Calculations on a free-standing rutile (P42/mnm) TiO2(110) slab with 6 cation layers (2×1, no adsorbates, 1 Ba_Ti + 1 V_O / 38 Å², dopants in the outermost cation layer) with one-shot HSE06 on r2SCAN+rVV10 orbitals and geometries (remark: not checked against measurements) yield a solution energy (taking up rock-salt BaO and giving off rutile TiO2) of -0.544 eV per Ba.
Calculations on a boron–calcium defect pair (B_{Al}–Ca_{Al}) in wurtzite AlN (P6_3mc, no. 186) (charge 0, Cs symmetry, local vibrational mode: the highest of 2, mainly a stretch of N-B) with r2SCAN yield a KE(defect B)/KE(mode) of 0.59, a fraction of the mode's kinetic energy on one N atom 1.44 Å from the defect B atom of 0.37 and a polar angle θ of the displacement relative to c (defect B) of 8 deg.